[PET-MAD-S 1.6 (machine-learned potential)] Hf3MoN4 in Cmmm (remark: without LO-TO splitting): highest Γ-point phonon frequency = 551 1/cm
[DFT (LDA)] TiSiC2 in P3m1, -2% biaxial strain in the (0001) plane (remark: without LO-TO splitting): highest Γ-point phonon frequency = 749 1/cm
[PET-MAD-S 1.6 (machine-learned potential)] tantalum vanadium nitride (Ta5VN6) in P-6 (remark: without LO-TO splitting): highest Γ-point phonon frequency = 742 1/cm
[PET-MAD-S 1.6 (machine-learned potential)] InAl5As2Sb4 in P3m1 (remark: without LO-TO splitting): highest Γ-point phonon frequency = 359 1/cm
[RPBE] titanium germanide (TiGe) in F-43m (remark: without LO-TO splitting): highest Γ-point phonon frequency = 237 1/cm
[PET-OMat-S (machine-learned potential)] ordered PdGe0.25Si0.75 in Pm (remark: without LO-TO splitting): highest Γ-point phonon frequency = 351 1/cm
[DFT (PBE)] indium gallium aluminum nitride (InGaAlN3) in P3m1 (remark: without LO-TO splitting): highest Γ-point phonon frequency = 739 1/cm
[CHGNet 0.3.0 (machine-learned potential)] strontium calcium tin oxide (SrCaSn2O6) in P4/mmm (remark: without LO-TO splitting): highest Γ-point phonon frequency = 743 1/cm